Simulation summary

HSE06 with r2SCAN's spin-orbit shift run on MoO3/PtSe2 heterobilayer (remark: unreliable, as it has next to no gap) finished: theoretical energy gap of PtSe2 = 1.74 eV, theoretical energy gap of MoO3 = 3.04 eV
HSE06 with r2SCAN's spin-orbit shift run on HfSe2 on MoSeS finished: theoretical energy gap of MoSeS = 1.94 eV, theoretical energy gap of HfSe2 = 1.13 eV
HSE06 with r2SCAN's spin-orbit shift run on BiBrTe/CdPSe3 heterobilayer finished: theoretical energy gap of CdPSe3 = 2.37 eV, theoretical energy gap of BiBrTe = 1.41 eV
HSE06 with r2SCAN's spin-orbit shift run on WS2/WSeTe heterobilayer finished: theoretical energy gap of WSeTe = 1.49 eV, theoretical energy gap of WS2 = 2.04 eV
HSE06 with r2SCAN's spin-orbit shift run on GaSe/WSi2N4 heterobilayer finished: theoretical energy gap of WSi2N4 = 2.73 eV, theoretical energy gap of GaSe = 2.98 eV
HSE06 with r2SCAN's spin-orbit shift run on LaOCl/Mo0.25W0.75Se2 heterobilayer finished: theoretical energy gap of Mo0.25W0.75Se2 = 1.74 eV, theoretical energy gap of LaOCl = 5.90 eV
HSE06 with r2SCAN's spin-orbit shift run on CaI2/MoTeSe heterobilayer finished: theoretical energy gap of MoTeSe = 1.59 eV, theoretical energy gap of CaI2 = 4.65 eV
HSE06 with r2SCAN's spin-orbit shift run on WTeS/SnSe2 heterobilayer finished: theoretical energy gap of SnSe2 = 1.45 eV, theoretical energy gap of WTeS = 1.65 eV
HSE06 with r2SCAN's spin-orbit shift run on LaOBr on HgI2 finished: theoretical energy gap of HgI2 = 2.56 eV, theoretical energy gap of LaOBr = 5.54 eV
HSE06 with r2SCAN's spin-orbit shift run on ScOBr/antimonene heterobilayer finished: theoretical energy gap of antimonene = 1.47 eV, theoretical energy gap of ScOBr = 4.83 eV
HSE06 with r2SCAN's spin-orbit shift run on WSi2N4/In2Se3-up heterobilayer finished: theoretical energy gap of In2Se3-up = 1.50 eV, theoretical energy gap of WSi2N4 = 2.73 eV
HSE06 with r2SCAN's spin-orbit shift run on GaS on ZnPS3 finished: theoretical energy gap of ZnPS3 = 3.43 eV, theoretical energy gap of GaS = 3.30 eV